a tetragonal scheelite BiVO4(101) slab (4.7 Å thick film) was studied in r2SCAN+D3(BJ)-ATM, where its computed smallest direct gap equals 3.489 eV.
Within DFT-r2SCAN, chalcopyrite MgSiP2 is found to have a single-crystal elastic constant C44 of 57.46 GPa, a Poisson's ratio from the Hill-averaged bulk and shear moduli of 0.293, a polycrystalline P-wave velocity of 7.580 km s⁻¹, a transverse acoustic velocity vT in polycrystalline form of 4.101 km s⁻¹ and a Debye temperature from elastic constants of 495.7 K.
W2IrRh (space group I4/mmm) was studied in DFT-PBEsol, where its formation energy per atom equals -0.25 eV atom⁻¹.
Within DFT-r2SCAN, a neutral Ta vacancy defect (next to 1 Co, 4 Mo and 3 Ru) in Ta4Mo2RuCo (space group R-3m) (calculated in a cell of 32 atoms) is found to have an average outward displacement of the defect's nearest neighbors of 0.018 Å and a largest host-atom relaxation distance of 0.086 Å.
As at the Ge position (site 2 of 3) in SnGe6Si (space group I-4) (1 out of 24) was studied in DFT-r2SCAN, where its unit-cell parameter a equals 5.791 Å, its c equals 11.46 Å, its avg. dopant–NN distance (4 neighbors) equals 2.546 Å and its lattice volume change on a per-atom basis equals 1.036 %.
A neutral Te vacancy defect (site 2 of 2) in NbW2S4Te2 (space group P1) (calculated in a cell of 36 atoms) was studied in rVV10, where its DOS within ~0.4 eV of EF equals 0.414 states/eV per atom.
Na3Sr3As2Sb (space group P-62m) was studied in MACE-MPA-0+D3(BJ) (machine-learned potential), where its K0 equals 40 GPa.
HfOsP (space group P31m) was studied in N12-SX, where its DOS within ~0.4 eV of EF equals 0.342 states/eV per atom.
The (100) surface of SrPdRuGe2 (space group I-4m2) (8.4 Å film) was studied in LDA (VWN) (remark: doubtful: it includes the strain energy of another functional's geometry), where its surface energy γ equals 1.43 J/m2.
Se at the S position (site 2 of 3) in PtTa2S6 (space group C2/m) (1 out of 18) was studied in BEEF-vdW (remark: doubtful: it includes the strain energy of another functional's geometry), where its ΔE_sub equals 0.39 eV.
Within DFT-r2SCAN, PbPoMnO6 (space group P312) is found to have a largest single-site spin moment (m_max) of 2.761 Bohr magnetons.
Within SOGGA, a (10-10) thin film of Sr2Zn6Ga3 (~13 Å thick, indexed on the ordered crystal's axes, outermost Ga replaced by In) is found to have a DOS within ~0.2 eV of EF of 0.398 states/eV per atom.
Br at the Cl position (site 3 of 3) in Pb2PdCl6 (space group P21/c) (doped with 4.17% bromine) was studied in GW (G0W0@PBE), where its computed largest gap near EF equals 3.019 eV and its computed E_LUMO − E_HOMO equals 3.019 eV.
YScCu (space group P31m) was studied in DFT-r2SCAN, where its DOS within ~0.4 eV of EF equals 0.705 states/eV per atom.
Within DFT-HSE06, the (11-20) surface of Y2SSeH2 (space group P-3m1) (3.8 Å film) is found to have a surface energy γ of 0.75 J/m2.
A neutral W vacancy defect (site 3 of 3) in W3MoS5Te3 (space group Cm) (calculated in a cell of 24 atoms) was studied in HSE06+D3(BJ), where its computed E_LUMO − E_HOMO equals 0.275 eV.
ZnSnBiSb (space group Cc) was studied in DFT-PBEsol, where its average volume per atom equals 32.3 A^3/atom.
A neutral Te-on-Cd antisite (site 3 of 4) in Cd2Zn2Se3Te (space group Pm) (32-atom cell) was studied in vdW-DF-C09 (remark: doubtful: the moment doesn't fit the electron count, so bands are partly filled on this k-mesh), where its M_tot per cell equals 0.627 Bohr magnetons and its largest single-site spin moment (m_max) equals 0.306 Bohr magnetons.
Within MVS, a Cu3Zn(111) slab (space group Pm-3m) (6.3 Å thick film) is found to have an electron work function of 4.65 eV.
Sn at the Bi position in a sheet of CuZnBi (1 out of 8) was studied in DFT-PBEsol, where its ΔE_sub equals 0.12 eV.
Within DFT-HSE06, a nanosheet of SnHgSe2 (space group R3m) (2L) is found to have a computed smallest direct gap of 0.412 eV.
Within DFT-HSE06, Pb substituting for P in Ru2As3P (space group Pm) (1 in 4) is found to have a computed E_LUMO − E_HOMO of 0.000 eV.
Within optPBE-vdW, IrSb (space group P63/mmc) is found to have a DOS within ~0.2 eV of EF of 0.484 states/eV per atom and a Fermi velocity averaged over the Fermi surface of 7.391 10⁵ m/s.
Within DFT-PBEsol, a Ba4SbTe2Br(100) slab (space group I4/mmm) (3.4 Å thick film) is found to have an EA of 2.19 eV.
CaPdGe2 (space group Cmcm) was studied in DFT-PBEsol, where its formation energy per atom equals -0.67 eV atom⁻¹.
Within DFT (LDA), a Ga3AlN4(010) slab (space group Cm) (7.9 Å thick film) is found to have an EA of 4.09 eV.
Within MACE-MPA-0 (machine-learned potential), a Ga3PAs2(010) slab (space group Cc) (17.8 Å thick film) is found to have a surface energy γ of 0.66 J/m2.
Within DFT-r2SCAN, Ni at the Co position (3-fold site) in Mn2Co21B6 (space group Fm-3m) (1 out of 21) is found to have a ΔE_sub of -0.31 eV.
Within CAM-B3LYP, a neutral F vacancy defect in CaInVF6 (space group P312) (calculated in a cell of 27 atoms) is found to have a computed E_LUMO − E_HOMO of 3.872 eV, a M_tot per cell of 7 Bohr magnetons and a largest single-site spin moment (m_max) of 2.203 Bohr magnetons.
an AgInBi(001) slab (space group Immm) (11.7 Å thick film) was studied in vdW-DF3-opt1, where its electron work function equals 4.48 eV.
Within SevenNet-0 (machine-learned potential), MnFe3PtNi3 (space group P4mm) is found to have a lowest ω_opt(Γ) (< 0 if imaginary) of 54.41 cm⁻¹.
A neutral native Pd interstitial in SrPdP (space group P-6m2) (24-atom cell, μi = μi(pure element)) was studied in SCAN+rVV10 (remark: doubtful: it includes the strain energy of another functional's geometry), where its defect formation energy equals 0.81 eV.